| compound | symmetry | method | ωp,intra [eV] |
|---|---|---|---|
| MgHf2N3 | Cmmm, orthorhombic | r2SCAN, from the optical spectrum | 5.46 |